First-principles data

When a shorted capacitor of monoclinic (P21/c) Hf0.5Zr0.5O2 (001) between Ni(001) electrodes (8 cation planes thick, ordered alloy, clamped to the polar phase's lattice, twofold axis a along the polar phase's long axis, fcc Ni strained to fit the film, abrupt single-domain model) is calculated with RPBE on r2SCAN+rVV10 geometries (remark: not checked against measurements), the out-of-plane electric field strength in the film is 0.0 MV/cm.
We ran hybrid DFT (HSE06) on the point defect Br_i in hexagonal La2O3 (lowest-energy state along the hop path) (remark: not checked against measurements) and found that its lowest eigenvalue of the elastic dipole tensor in charge state -1, with the Fermi level at the VBM (positive for lattice expansion) is 27.3 eV, its intermediate principal value of the force dipole tensor (elastic dipole, positive for dilation of the crystal) in the -1 charge state, EF at the valence band top is 29.9 eV and its largest principal value of the elastic dipole tensor in charge state -1 with the Fermi level at the VBM (positive for lattice expansion) is 35.8 eV.
We ran r2SCAN with half a core hole on an O atom (neighbours Ga at 1.85 Å (which has 4 O), Ga at 1.94 Å (5 O), Ga at 2.05 Å (5 O); 2.5 Å from the defect) at an O vacancy (charge +2; the missing O was bonded to 3 Ga; nearest metals Ga at 2.2 Å, Ga at 2.5 Å, Ga at 2.5 Å, Ga at 3.0 Å and Ga at 3.6 Å) in amorphous form of Ga2O3 (1 eV line broadening, absolute energy scale set by the measured peak of ZnO) (remark: such values missed their lab check; a learned potential made the glass) and found that its oxygen K-edge XAS onset (0.25 Mb cross-section threshold) is 532.10 eV, its O K-edge XAS centroid (528–548 eV) is 539.00 eV, its O K-edge XAS peak position (1st of 3 peaks) is 535.5 eV, its E_peak (O K-edge XAS, 2nd of 3 peaks) is 538.8 eV and its oxygen K-edge NEXAFS peak position (3rd peak out of 3) is 541.5 eV.
When gaseous InMeEt (name: ethyl(methyl)indium) is calculated with binary-encounter-Bethe (BEB) theory on G0W0 levels//ωB97X-D3(BJ) (remark: this method missed its lab check), the maximum total electron-impact ionization cross section is 14.6 Å².
We ran r2SCAN+rVV10 on the reaction NH2(g) + H* → NH3(g) (abstraction by a radical) at a surface C atom on H-terminated diamond(001)-(2×1) (cell cross-section 1.01 nm² parallel to the surface) (remark: this method missed its lab check on barriers) and found that its activation barrier from the adsorbed state is 0.17 eV, its energy of the transition state above the separated reactants is 0.01 eV, its reverse barrier from the adsorbed products is 0.48 eV and its energetic span of the reaction path, desorption included (largest rise from any state to a later one) is 0.24 eV.
When N on O's site next to N on O's site in theta-Al2O3 [C2/m] (charge -1, spin 1/2, on the O site with 3 Al at a mean 1.79 Å and the O site with 3 Al at a mean 1.79 Å, about C2h symmetry, nucleus: Al with 1 N at 1.85 Å and 5 O at 1.90 to 2.05 Å, 1.85 Å from the atom with the most spin, mean of 2 alike) is calculated with r2SCAN on HSE06 geometries (remark: this charge is never the stable one), the ²⁷Al CQ is -11.1 MHz and the Voronoi spin population of the atom is 0.001 electrons.
We ran LDA on PBEsol geometries on hafnium atoms randomly occupying aluminum lattice sites in RuAl [Pm-3m] (Al-site fraction 24%, overall site fraction 11.8/100) and found that its density of states at the Fermi level is 0.77 states/(eV atom).
When the point defect N_O in tetragonal rutile SnO2 (spin magnetic moments of 2 and 1 μB in charge states +3 and +2, respectively) is calculated with DD-r2SCAN (remark: it has rearranged away from the named sites; one charge is never the lowest (negative U); such values missed their lab check), the vertical luminescence energy for conduction-band electron capture, initial defect charge +3 is 0.97 eV and the vertical absorption energy for exciting a valence band electron to the defect at charge +3 is 3.02 eV.
We ran HSE06-D3(BJ)//r2SCAN+rVV10 on the etch step Cl2(g) → Cl (on a further Si) + Cl (on a further Si and its neighbour Si), with the surface's Si-Si parted (the first reaction of Cl2 near the C-Si dimer bond of (*Si)2(*SiCl)CCl; C in place of the reacting Si atom) on (2×1) Si(100) with one chlorine atom chemisorbed on each atom of the surface dimers (computational cell spanning 1.18 nm² in the surface plane) (remark: r2SCAN+rVV10 missed its lab check on barriers; a higher saddle may lie on the way; a lower path may exist; another bond may react more easily) and found that its energy barrier from the adsorbed reactants to the transition state is 0.75 eV, its ΔETS vs. isolated reactants is 0.56 eV, its energy barrier for the reverse reaction is 1.92 eV and its effective activation energy Ea,eff (greatest rise from any state to any later state) is 0.75 eV.
We ran r2SCAN+rVV10 on the band of the Si-O stretch of OH bonded to Hf and Si (one mode per cell) at the reacting site after the step O-HfCl(OH)2* + H2O → O-Hf(OH)3* + HCl (earlier: HfCl4 binds at O-H and loses Cl as HCl, then H2O replaces the grafted group's Cl with OH, releasing HCl (twice)) on hydroxylated (101) face of α-cristobalite SiO2 with 4.9 OH nm⁻² present as single silanols (cell covering 1.6 square nanometres) (remark: such values missed their lab check in r2SCAN+rVV10; the product may have lower forms) and found that its harmonic vibrational frequency is 851 cm-1 and its harmonic frequency of the deuterated isotopologue (D replacing H) is 859 cm-1.
When Si/Ti-terminated TiSi(210) with one Ti atom 3.1 Å below the surface replaced by Mo (lattice constants b < c < a) is calculated with rev-vdW-DF2 (remark: this method missed its lab check on pure metals), the Mo_Ti defect formation energy with chemical potentials from solid Mo and solid Ti is 0.84 eV and the segregation energy relative to the equivalent site 5.1 Å below the surface (negative if this site is favored) is -0.11 eV.
When Si3Ge (P-4m2) with N on 0.694% of the Si sites (2.5×10²⁰ cm⁻³) (ordered alloy, periodic array of neutral dopants, site beside 4 Si, at the undoped r2SCAN lattice, site symmetry m, no spin-orbit coupling) is calculated with TASK on r2SCAN geometries (remark: not checked against measurements), the theoretical band gap Eg of the undoped host is 0.756 eV.
When the reaction Ga(NH3)* + NH3(g) → Ga(NH3)2* at the added Ga atom (originally bonded to 6 F) on GaF3(01-12) surface with one added formula unit of GaF3 (simulation cell with a 2.01 nm² cross-section parallel to the surface) is calculated with rev-vdW-DF2//r2SCAN+rVV10 (remark: not checked against measurements; a state may be metastable), the ΔE_uptake of the ligand is -1.57 eV.
We ran LC-ωPBE-D3(BJ)/SMD//B3LYP-D4 with no outer waters on the aqueous conversion of [Cd(C2H3O2)2(H2O)3] (distorted octahedral, singlet, ligand bound by 3 carboxyl O) to [Cd(C2H3O2)2(H2O)2] (octahedral, singlet, ligand bound by 4 carboxyl O) (balanced by liquid water; ligand, in any protonation state: acetate) (remark: not checked against measurements) and found that its standard Gibbs energy change (ΔG°, 25 °C) is -7.2 kJ/mol.
We ran DFT (r2SCAN) on La on Al's site next to a vacancy of Al in zinc-blende AlAs [F-43m] (in the lowest form on its migration path) (remark: not checked against measurements) and found that its lowest eigenvalue of the elastic dipole tensor in charge state -3, with the Fermi level at the VBM (positive for lattice expansion) is -3.6 eV, its intermediate principal value of the force dipole tensor (elastic dipole, positive for dilation of the crystal) in the -3 charge state, EF at the valence band top is 9.2 eV and its largest principal value of the elastic dipole tensor in charge state -3 with the Fermi level at the VBM (positive for lattice expansion) is 10.8 eV.
When GeH(GeH3)2-GeH3 as a germanium cluster model, Ge-Ge bond oxidized by H2O2(aq) with F⁻(aq) (3 more explicit waters, c(etchant) = 1 mol/L, etchant preassembled, oxidation in one step) is calculated with ωB97M-V/C-PCM//B3LYP-D4 (remark: this method missed its lab check; the change with temperature is unreliable; ωB97M-V's barriers for Ge and SiGe are far above those from measured etch rates), the log10 of the Eyring rate constant per bond (s⁻¹) at 80 °C and 1 M preassociated etchant is -12.1.
We ran DFT (r2SCAN) on 4H-SiC (P63mc) doped with selenium to 3.0×10²¹ cm⁻³ (6.25% of the silicon sites) (neutral dopant in a periodic supercell, quasi-cubic site with 4 C neighbors, undoped r2SCAN lattice parameters, Cs site symmetry, without SOC) (remark: not checked against measurements; another form is close in energy, and other methods may prefer it) and found that its theoretical gap between occupied and unoccupied bands of the doped supercell at the sampled k-points is 0.140 eV.
We ran DFT (r2SCAN) on Re migration by the vacancy mechanism in TaSi2 [P6222] (on Ta's site, paired with a vacancy of Ta) and found that its QB(Re, TS) from Bader charge analysis is -0.58 e, its local magnetic moment on Re in the transition state is 0 μ_B, its defect relaxation volume in the saddle-point configuration is -0.7 Å³, its minimum Re-Si distance at the transition state is 2.52 Å and its minimum Re-Ta distance at the transition state is 3.21 Å.
When the bond-breaking step that turns adsorbed SiF3CH3 into adsorbed SiF2CH3 plus fluorine adatom on Si/Ti-terminated Ti5Si3(0001) is calculated with r2SCAN+rVV10//rev-vdW-DF2 (remark: the same calculation in rev-vdW-DF2 missed its lab check; run without spin, with rev-vdW-DF2's change with spin added; the program warned about an electronic state), the intrinsic activation energy of the surface step, from the adsorbed reactant is 0.07 eV and the transition-state energy referenced to the vapor-phase reactant is -1.45 eV.
When an O atom (bonded to 3 In at 2.02 to 2.12 Å) (the higher in coupling of 2 such) in amorphous form of In2O3 (no defects, quench #6) is calculated with DFT (r2SCAN) (remark: such values missed their lab check; a learned potential made the glass), the ¹⁷O quadrupolar coupling constant C_Q is 6.08 MHz and the electric field gradient asymmetry parameter is 0.09.
We ran hybrid DFT (HSE06) on an In vacancy in the interface region of HfO2 on In-terminated InAs(001) (site bound to 2 As and 3 O in InAs, 0.2 Å from interface 2, where its lower cation-terminated (001) face meets HfO2) (remark: one site in one model; the defect moves or rebonds away from this site; this method missed its lab check) and found that its isotropic part of the 75As hyperfine tensor at the atom with the largest spin, charge state -2 is 994.6 MHz.
When an O atom (bonded to 2 In and 2 Zn at 2.02 to 2.36 Å) in amorphous In-Zn oxide (In:Zn = 5:1) (defect-free, quenched sample 6) is calculated with HSE06 on r2SCAN geometries (remark: such values missed their lab check; a learned potential made the glass; the sign means little, as η is near 1), the ¹⁷O quadrupolar coupling constant C_Q is -3.38 MHz.
We ran r2SCAN+rVV10 on perovskite-phase SrTiO3 with Nd occupying 4 of the Sr sites and Al occupying 4 of the Ti sites in 8 formula units (single quasirandom configuration, fully relaxed at zero pressure) (remark: not checked against measurements) and found that its energy with respect to 0.5 SrTiO3 + 0.5 NdAlO3 in their perovskite phases is 99.8 meV per formula unit.
We ran optB88-vdW//rev-vdW-DF2 on adsorbed CH3CHCHNCH3 → adsorbed CH3CCHNCH3 + adsorbed H on θ-CuAl2(101) with Al/Cu termination (remark: not checked against measurements; the surface itself rearranges) and found that its energy change of the surface reaction, each species adsorbed on its own is 0.16 eV.